Calculated properties

crystal	system	method	remark	result
clean (111)-oriented platinum surface	one impact of a neutral 6.8 eV Xe atom, approach at 45° from perpendicular, extrapolated incoming path passing two first-layer Pt atoms at 1.09 and 1.00 Å, target temperature 0 K, depth increasing inward from the highest host atom	r2SCAN molecular dynamics	one trajectory, not a mean	kinetic energy of the substrate at t = 118.5 fs 0.73 eV; kinetic energy of the substrate at t = 142 fs 2.12 eV; kinetic energy of the substrate at t = 200 fs 1.41 eV; kinetic energy of the substrate at t = 227.9 fs 1.03 eV; kinetic energy of the substrate at t = 255.7 fs 1.25 eV; kinetic energy of the substrate at t = 311.6 fs 1.41 eV
(0001) plane of graphite	one impact of a neutral 48 eV Ar atom, normal impact, aim point at in-plane distances of 0.08 and 1.36 Å from two outermost-layer C atoms, sample at 0 K, depths referenced to the topmost host atom, negative outward	r2SCAN molecular dynamics	one trajectory, not a mean	kinetic energy of the substrate at t = 0.9 fs 0.00 eV; kinetic energy of the substrate at t = 5.1 fs 0.00 eV; kinetic energy of the substrate at t = 9.4 fs 0.03 eV; kinetic energy of the substrate at t = 14 fs 0.86 eV; kinetic energy of the substrate at t = 18.3 fs 7.73 eV; kinetic energy of the substrate at t = 20.5 fs 16.18 eV
clean (100)-oriented tungsten surface	one impact of a neutral 8 eV He atom, target at 0 K, bombarded at normal incidence, line of incidence 0.55 Å from W in the surface plane and 1.49 Å from W 1.5 Å beneath it, depth zero at the highest host atom, negative on the vacuum side	r2SCAN molecular dynamics	one trajectory, not a mean	kinetic energy of the substrate at t = 20.4 fs 0.44 eV; kinetic energy of the substrate at t = 24 fs 0.45 eV; kinetic energy of the substrate at t = 27.4 fs 0.44 eV; kinetic energy of the substrate at t = 30.9 fs 0.42 eV; kinetic energy of the substrate at t = 34.3 fs 0.39 eV; kinetic energy of the substrate at t = 76.1 fs 0.11 eV
bare Cu(111)	one impact of a neutral 25 eV H atom, incident along the normal, aimed at a point 0.1 Å from the highest Cu atom, on a line that passes 0.10 Å from Cu at the top and 1.36 Å from Cu 2.1 Å below the top, slab at 0 K, depths below the host's highest atom, negative above it	r2SCAN molecular dynamics	the pseudopotentials make the closest collision's repulsion too high; one trajectory, not a mean; leaves out the loss to the electrons, which may be larger	kinetic energy of the substrate at t = 5.3 fs 1.51 eV; kinetic energy of the substrate at t = 6.2 fs 1.48 eV; kinetic energy of the substrate at t = 46.5 fs 0.50 eV
clean m-HfO₂(-111)	one impact of a neutral 25 eV Ar atom, incident along the normal, aimed at a point 0.1 Å from the middle of the widest gap between the top atoms, on a line that passes 0.30 Å from O 2.0 Å below the top and 1.78 Å from Hf 1.5 Å below the top, slab at 0 K, depths below the host's highest atom, negative above it	r2SCAN molecular dynamics	one trajectory, not a mean	kinetic energy of the substrate at t = 1.2 fs 0.00 eV; kinetic energy of the substrate at t = 7.1 fs 0.00 eV; kinetic energy of the substrate at t = 13 fs 0.00 eV; kinetic energy of the substrate at t = 19 fs 0.05 eV; kinetic energy of the substrate at t = 25.4 fs 0.45 eV; kinetic energy of the substrate at t = 33.2 fs 4.12 eV
bare Si(100)-p(2×2) surface with asymmetric dimers	one impact of a neutral 25 eV H atom, incidence: normal, aim offset: 0.1 Å from the highest Si, impact parameters: 0.10 Å (Si, top) and 1.82 Å (Si, 1.4 Å below top), slab: 0 K, depth origin: highest host atom (negative = above)	r2SCAN molecular dynamics	the pseudopotentials make the closest collision's repulsion too low; one trajectory, not a mean	kinetic energy of the substrate at t = 5.4 fs 3.65 eV; kinetic energy of the substrate at t = 6.4 fs 3.57 eV; kinetic energy of the substrate at t = 7.3 fs 3.49 eV; kinetic energy of the substrate at t = 49.8 fs 2.08 eV; kinetic energy of the substrate at t = 91.8 fs 1.47 eV
bare Ru(0001)	one impact of a neutral 25 eV F atom, incident along the normal, aimed at a point 0.1 Å from the highest Ru atom, on a line that passes 0.10 Å from Ru at the top and 1.48 Å from Ru 2.0 Å below the top, slab at 0 K, depths below the host's highest atom, negative above it	r2SCAN molecular dynamics	one trajectory, not a mean	kinetic energy of the substrate at t = 25.4 fs 9.58 eV; kinetic energy of the substrate at t = 66 fs 4.77 eV; kinetic energy of the substrate at t = 107.6 fs 3.57 eV
monolayer of MoS2	one impact of a neutral 5 eV Cl atom, incident along the normal, aimed at a point 0.1 Å from the highest Mo atom, on a line that passes 1.77 Å from S at the top and 1.80 Å from S at the top, slab at 0 K, depths below the host's highest atom, negative above it	r2SCAN molecular dynamics	one trajectory, not a mean	kinetic energy of the substrate at t = 1.3 fs 0.00 eV; kinetic energy of the substrate at t = 13 fs 0.00 eV; kinetic energy of the substrate at t = 24.8 fs 0.01 eV; kinetic energy of the substrate at t = 40.9 fs 0.26 eV; kinetic energy of the substrate at t = 47.2 fs 0.63 eV; kinetic energy of the substrate at t = 75.6 fs 1.09 eV
clean (110)-oriented molybdenum surface	one impact of a neutral 5 eV H atom, target at 0 K, bombarded at normal incidence, line of incidence 0.87 Å from Mo in the surface plane and 0.84 Å from Mo 2.1 Å beneath it, depth zero at the highest host atom, negative on the vacuum side	r2SCAN molecular dynamics	the total energy wasn't well conserved; one trajectory, not a mean; leaves out the loss to the electrons, which may be larger	kinetic energy of the substrate at t = 0.3 fs 0.00 eV; kinetic energy of the substrate at t = 2.1 fs 0.00 eV; kinetic energy of the substrate at t = 3.8 fs 0.00 eV; kinetic energy of the substrate at t = 5.6 fs 0.01 eV; kinetic energy of the substrate at t = 5.9 fs 0.01 eV; kinetic energy of the substrate at t = 7.7 fs 0.08 eV
NH₂- and NH-containing a-Si₃N₄ in a rearranged atomic configuration	one impact of a neutral 50 eV Ar atom, normal incidence, impact parameters 1.12 Å to N (4.2 Å deep) and 0.41 Å to Si (5.2 Å deep), slab at 0 K, depth measured from the topmost host atom, positive inward	r2SCAN molecular dynamics	one trajectory, not a mean; a learned potential made the glass	kinetic energy of the substrate at t = 380.1 fs 8.32 eV; kinetic energy of the substrate at t = 420.6 fs 7.17 eV